First-principles data

Crystal, Space group, Theory, Remark, Result
luzonite-type InGa3P4, -, PET-MAD-S 1.6+D3(BJ) (machine-learned potential), -, Hill-averaged shear modulus G_H 44.50 GPa; Hill Young's modulus E_H 112.1 GPa; mixing energy relative to InP and GaP in the F-43m structure 23.05 meV per atom; Poisson's ratio (Voigt–Reuss–Hill average) 0.259; Vickers hardness H_V from an empirical formula 6.719 GPa; polycrystalline longitudinal sound velocity 5.592 km/s
Sc3InGa2N6, "R3, no. 146", MACE-MPA-0 (machine-learned potential), -, Hill-averaged shear modulus G_H 47.63 GPa; Hill Young's modulus E_H 125.7 GPa; highest zone-center phonon frequency of the computed cell 557.6 cm-1; mixing energy relative to ScInN2 and ScGaN2 in the P3m1 structure -9.755 meV per atom; Poisson's ratio (Voigt–Reuss–Hill average) 0.319; polycrystalline longitudinal sound velocity 6.131 km/s
Hg2SSe, "Pmn21, no. 31", DFT-PBEsol, doubtful, Hill-averaged shear modulus G_H 14.39 GPa; Hill Young's modulus E_H 39.69 GPa; Poisson's ratio (Voigt–Reuss–Hill average) 0.379; polycrystalline longitudinal sound velocity 3.076 km/s; transverse elastic wave velocity in the polycrystal 1.357 km/s; θ_D^el 151.6 K
ScInAl2O6, R3, SevenNet-l3i5 (machine-learned potential), -, Hill-averaged shear modulus G_H 89.46 GPa; Hill Young's modulus E_H 232.5 GPa; highest zone-center phonon frequency of the computed cell 668.0 cm-1; mixing energy relative to ScAlO3 and InAlO3 in the R32 structure 1.913 meV per atom; Poisson's ratio (Voigt–Reuss–Hill average) 0.299; polycrystalline longitudinal sound velocity 8.026 km/s
CdYO2Br, "P21/m, no. 11", DFT-PBEsol, -, Hill-averaged shear modulus G_H 17.48 GPa; Hill Young's modulus E_H 47.18 GPa; highest zone-center phonon frequency of the computed cell 559.7 cm-1; Poisson's ratio (Voigt–Reuss–Hill average) 0.350; polycrystalline longitudinal sound velocity 3.896 km/s; transverse elastic wave velocity in the polycrystal 1.872 km/s
Ru3Ag, P4/mmm, MACE-MPA-0 (machine-learned potential), -, Hill-averaged shear modulus G_H 88.08 GPa; Hill Young's modulus E_H 226.9 GPa; c11 369.5 GPa; c12 80.78 GPa; c13 125.4 GPa; c33 225.9 GPa
In2Ga2P3As, Cmm2, DFT-r2SCAN, -, Hill-averaged shear modulus G_H 41.55 GPa; Hill Young's modulus E_H 104.9 GPa; Poisson's ratio (Voigt–Reuss–Hill average) 0.262; Vickers hardness H_V from an empirical formula 6.274 GPa; polycrystalline longitudinal sound velocity 5.214 km/s; transverse elastic wave velocity in the polycrystal 2.961 km/s
KCrSb2S7, "C2, no. 5", MACE-MPA-0 (machine-learned potential), -, Hill-averaged shear modulus G_H 5.51 GPa; Hill Young's modulus E_H 14.30 GPa; highest zone-center phonon frequency of the computed cell 372.8 cm-1; Poisson's ratio (Voigt–Reuss–Hill average) 0.299; polycrystalline longitudinal sound velocity 2.639 km/s; transverse elastic wave velocity in the polycrystal 1.414 km/s
GaAlAs2, "Cm, no. 8", DFT-PBE, -, Hill-averaged shear modulus G_H 40.44 GPa; Hill Young's modulus E_H 100.3 GPa; Poisson's ratio (Voigt–Reuss–Hill average) 0.241; polycrystalline longitudinal sound velocity 5.223 km/s; transverse elastic wave velocity in the polycrystal 3.053 km/s; θ_D^el 351.4 K
Na4Zn3HgAs4, "I-42m, no. 121", PET-OMat-S (machine-learned potential), -, Hill-averaged shear modulus G_H 16.46 GPa; Hill Young's modulus E_H 42.81 GPa; highest zone-center phonon frequency of the computed cell 193.3 cm-1; mixing energy relative to NaZnAs and NaHgAs in the P4/nmm structure 11.51 meV per atom; Poisson's ratio (Voigt–Reuss–Hill average) 0.301; polycrystalline longitudinal sound velocity 3.408 km/s
Ag2AlInW4O16, P2, PET-MAD-S 1.6+D3(BJ) (machine-learned potential), -, Hill-averaged shear modulus G_H 38.14 GPa; Hill Young's modulus E_H 102.6 GPa; highest zone-center phonon frequency of the computed cell 925.7 cm-1; mixing energy relative to AgInW2O8 and AgAlW2O8 in the P2/c structure 12.00 meV per atom; Poisson's ratio (Voigt–Reuss–Hill average) 0.346; polycrystalline longitudinal sound velocity 4.548 km/s
Sb4SeTe5, "C2/m, no. 12", PET-MAD-S 1.6 (machine-learned potential), -, Hill-averaged shear modulus G_H 14.56 GPa; Hill Young's modulus E_H 36.02 GPa; Poisson's ratio (Voigt–Reuss–Hill average) 0.237; polycrystalline longitudinal sound velocity 2.647 km/s; transverse elastic wave velocity in the polycrystal 1.555 km/s; θ_D^el 159.7 K